compound, symmetry, case, method, remark, result
Mo2NiGa, F-43m, -, DFT-r2SCAN, -, lowest zone-centre optic mode frequency (negative when imaginary) 152.9 cm^-1
magnesium germanium phosphide (MgGeP2), I-42d, -, PET-OMAD-S (machine-learned potential), -, enthalpy of formation -0.29 eV atom⁻¹
YSc3C2, R-3m, -, HSE12s, -, bulk modulus 85 GPa
AlSe, R3m, -, PBEsol+D3(BJ), -, enthalpy of formation -0.60 eV atom⁻¹
LaYTl2Te3S, Pm, -, DFT (LDA), doubtful: it includes the strain energy of another functional's geometry, enthalpy of formation -1.12 eV atom⁻¹
Rb2HfCl4Br2, I4/m, -, DFT-HSE06, -, calculated band gap 4.97 eV
BaSrGa2Ge2, P4mm, -, DFT-PBEsol, -, ρ0λ along c 101.8 10⁻¹⁶ Ω m²
As2SSe2, R-3m, -1.5% isotropic strain within the (0001) plane, rVV10, -, lowest zone-centre optic mode frequency (negative when imaginary) 55.55 cm^-1